{"formula": "NbTaC2", "sg": "P-6m2, hexagonal", "case": "at 10 GPa", "xc": "DFT (LDA)", "calculated band gap [eV]": 0.00}
{"formula": "VPrOSe2", "sg": "C2/m, monoclinic", "case": "-0.5% biaxial strain in the (001) plane", "xc": "PET-OMat-S (machine-learned potential)", "energy relative to the unstrained structure [meV atom⁻¹]": 0.527, "⟨σ_∥⟩ (tension positive) [GPa]": -0.862}
{"formula": "ZnMnPd6", "sg": "P4/mmm", "xc": "DFT-r2SCAN", "near-Fermi-level density of states (DOS, window half-width ≈ 0.2 eV) [states/eV per atom]": 0.919, "spin polarization ratio near the Fermi energy [%]": -17.48, "maximum local spin moment [μ_B]": 4.129}
{"formula": "Mg2AgGaTe3Se", "sg": "Cm", "xc": "DFT-PBEsol", "calculated smallest direct gap [eV]": 1.171}
{"formula": "CdPbSe2", "sg": "P6_3mc, hexagonal", "case": "-4.5% uniaxial strain along [11-20]", "xc": "DFT-r2SCAN", "average electron effective mass [mₑ]": 0.29}
{"formula": "Sn3Mg", "sg": "P4/mmm, tetragonal", "xc": "MS1", "near-Fermi-level density of states (DOS, window half-width ≈ 0.4 eV) [states/eV per atom]": 0.453}
{"formula": "AgMg2F5", "sg": "Cmcm, orthorhombic", "case": "-1% biaxial strain in the (001) plane", "xc": "DFT-r2SCAN", "cell volume per atom [Å^3/atom]": 12.2}
{"formula": "Sn4SiS4Se6", "sg": "P3m1, trigonal", "xc": "PET-OMat-S+D3(BJ) (machine-learned potential)", "min. optical phonon freq. at Γ (imag. as negative) [cm-1]": 14.23}